First-principles data

When gaseous CBrI3⁻ (doublet, anion of: bromotriiodomethane) is calculated with ωB97X-D3(BJ), the E_ZPE is 0.135 eV, the lowest vibrational frequency in the harmonic approximation is 46 1/cm and the maximum harmonic vibrational wavenumber is 652 1/cm. When gaseous RhCl (name: rhodium monochloride) is calculated with ωB97X-D3(BJ), the E_ZPE is 0.022 eV and the harmonic vibrational wavenumber is 355 1/cm. When gaseous Rh(NO)⁺ (doublet, cation of: nitrosylrhodium) is calculated with ωB97X-D3(BJ), the E_ZPE is 0.196 eV. When gaseous InMe3⁻ (doublet, anion of: trimethylindium (TMIn)) is calculated with ωB97X-D3(BJ), the E_ZPE is 2.814 eV. We ran ωB97X-D3(BJ) on gaseous YO(OH)⁻ (doublet, anion of: hydroxooxoyttrium) and found that its E_ZPE is 0.383 eV. We ran ωB97X-D3(BJ) on gaseous CaMe (name: methylcalcium) and found that its E_ZPE is 0.889 eV, its lowest vibrational frequency in the harmonic approximation is 365 1/cm and its maximum harmonic vibrational wavenumber is 3055 1/cm. We ran ωB97X-D3(BJ) on gaseous InMe3(OH2)⁺ (doublet, cation of: aquatrimethylindium) and found that its E_ZPE is 3.516 eV. We ran ωB97X-D3(BJ) on gaseous NbO2(OH)⁺ (doublet, cation of: hydroxodioxoniobium) and found that its E_ZPE is 0.501 eV, its lowest vibrational frequency in the harmonic approximation is 180 1/cm and its maximum harmonic vibrational wavenumber is 3835 1/cm. We ran ωB97X-D3(BJ) on gaseous RhCl2(NH2)⁻ (doublet, anion of: amidodichlororhodium) and found that its E_ZPE is 0.748 eV, its lowest vibrational frequency in the harmonic approximation is 108 1/cm and its maximum harmonic vibrational wavenumber is 3635 1/cm. When gaseous AlBr3(SMe2)⁺ (doublet, cation of: tribromo(dimethyl sulfide)aluminium) is calculated with ωB97X-D3(BJ), the E_ZPE is 2.236 eV. When gaseous LaCl2(SH) (name: dichloro(sulfanyl)lanthanum) is calculated with ωB97X-D3(BJ), the E_ZPE is 0.280 eV, the lowest vibrational frequency in the harmonic approximation is 10 1/cm and the maximum harmonic vibrational wavenumber is 2717 1/cm. When gaseous AlMe(NEtMe) (name: (ethylmethylamido)(methyl)aluminium) is calculated with ωB97X-D3(BJ), the E_ZPE is 3.997 eV.